Calculated properties

## a-InGaZnO4 obtained at a quenching rate of 3 K ps⁻¹, In atom (neighbours O at 2.00, 2.06 and 2.23 Å; H at 1.83 Å; nearest metal Zn at 3.24 Å; 1.83 Å from the defect) at an O vacancy holding one H (charge +1; as H on metal; the missing O was bonded to 2 In and 1 Zn; nearest metals Zn at 2.1 Å, In at 2.1 Å, In at 2.1 Å, Ga at 3.0 Å and Zn at 3.5 Å)
r2SCAN ΔSCF results
remark: not checked against measurements; a learned potential made the glass; without the cell's charged background, about 0.2 eV higher per unit of positive charge
core-level In 3d binding-energy shift (relative to its element's mean in the defect-free film): 0.45 eV

## the reaction MoO2Br2* → MoOBr2* + O* on Mo(110) precovered with 5.3 Br per nm², 1.12 nm² cell
optB88-vdW//rev-vdW-DF2 results
remark: the same calculation in rev-vdW-DF2 missed its lab check on clean surfaces' barriers; the layer rearranges into a higher form than its reference, and a lower one may exist; the saddle has no imaginary mode on a rigid slab
activation barrier from the adsorbed reactant: 0.10 eV

## ZB GaAs, interstitial N atom (N_{i}), charge +1, atom: N with 1 Ga at 1.87 Å and 2 As at 1.90 Å, part of the defect
r2SCAN ΔSCF results
remark: such values missed their lab check; one k-point can split like atoms by about 0.3 eV
core-level N 1s binding-energy shift (relative to N on As's site at charge 0): -0.15 eV
initial-state part of the N 1s shift (relative to N on As's site at charge 0): -0.49 eV
final-state (screening) part of the N 1s shift (relative to N on As's site at charge 0): 0.34 eV

## dissociation of adsorbed CO2 into adsorbed CO and O on O-precovered Ru(0001) (9.8 O atoms per nm²), 1.02 nm² cell
rev-vdW-DF2 results
remark: this method missed its lab check on clean surfaces' barriers
activation barrier from the adsorbed reactant: 0.80 eV
reverse activation barrier from the separately adsorbed products: 1.27 eV
energy of the transition state relative to the gas-phase reactant: 0.60 eV

## amorphous InZnO_x (In/Zn = 1/1), O atom (bonded to 3 In and 1 Zn at 1.98 to 2.38 Å), defect-free, quenched sample 2
r2SCAN results
remark: such values missed their lab check; a learned potential made the glass
quadrupole coupling C_Q of ¹⁷O: 3.00 MHz
field-gradient asymmetry η: 0.26

## Ta2Co (I4/mcm), r2SCAN structure
r2SCAN + Boltzmann transport with a constant mean free path results
remark: not checked against measurements
transverse orbital magnetoresistance Δρ/ρ (averaged over three axes, with field times mean free path at 100 T nm): 1.9 %
transverse orbital magnetoresistance Δρ/ρ (averaged over three axes, with field times mean free path at 1000 T nm): 48 %
longitudinal orbital magnetoresistance Δρ/ρ (averaged over three axes, with field times mean free path at 100 T nm): 1.1 %
longitudinal orbital magnetoresistance Δρ/ρ (averaged over three axes, with field times mean free path at 1000 T nm): 25 %

## amorphous InGaO_x (In/Ga = 1/5), O atom (bonded to 2 Ga; to 3 Ga without the defect; 1.82 Å from the defect) at an O vacancy (charge 0; the missing O was bonded to 3 Ga; nearest metals Ga at 1.5 Å, Ga at 1.8 Å, Ga at 2.1 Å, Ga at 3.2 Å and Ga at 3.5 Å)
HSE06 on r2SCAN geometries results
remark: such values missed their lab check; a learned potential made the glass
quadrupole coupling C_Q of ¹⁷O: -6.94 MHz

## gas-phase reaction AuMe3(PMe3) → AuMe3 + PMe3
a collision-limit estimate on ωB97M-V//PBE0-D3(BJ) results
remark: not checked against measurements
log10 of an upper bound on the high-pressure rate constant in s⁻¹ (200 °C): -0.3
log10 of an upper bound on the high-pressure rate constant in s⁻¹ (300 °C): 3.0
log10 of an upper bound on the high-pressure rate constant in s⁻¹ (400 °C): 5.3

## bare TiN(100), F atom (in C5H2F5O2; bonded to C, and to Ti of the surface) of reacted hexafluoroacetylacetone (enol) (split into C5H2F5O2 (on Ti) and F (on Ti)), coverage 0.86 per nm²
RPBE ΔSCF on r2SCAN+rVV10 geometries results
remark: not checked against measurements; other products may be lower
core-level F 1s binding-energy shift (relative to F bonded to C in gaseous Hhfac, 1.35 Å from its heavy neighbour, after adding the adsorbate-free surface's work function): -3.74 eV

## gas-phase electron-impact dissociative ionization e + RuF(NH2) → Ru(NH2)⁺ + F + 2e
ωB97M-V//ωB97X-D3(BJ) results
remark: not checked against measurements
thermochemical threshold energy at 0 K: 12.24 eV

## a free-standing (111) film of 5 cation layers cut from rhombohedral (R3) HfO2, indexed on a 5.1 × 5.1 × 5.1 Å cell, with 2 H2O taken up on each face per 44 Å² cell, faces named by its polarization as cut
r2SCAN+rVV10 results
remark: not checked against measurements; the film left that phase as it relaxed, and what it became depends on the search
mean bond length in cation layer 1 (counted from the polarization's positive face): 2.100 Å
mean bond length in cation layer 2 (counted from the polarization's positive face): 2.099 Å
mean bond length in cation layer 3 (counted from the polarization's positive face): 2.102 Å
mean bond length in cation layer 4 (counted from the polarization's positive face): 2.099 Å
mean bond length in cation layer 5 (counted from the polarization's positive face): 2.100 Å

## Rh(111) with an adatom, reaction Rh* + Hacac(g) → Rh(acac)* + 0.5 H2(g) at the added Rh atom (originally bonded to 3 Rh), 1.55 nm² cell
RPBE//r2SCAN+rVV10 results
remark: not checked against measurements; its electronic state is in doubt; r2SCAN+rVV10's magnetism here may be an artefact
reaction energy of the ligand's uptake: 0.12 eV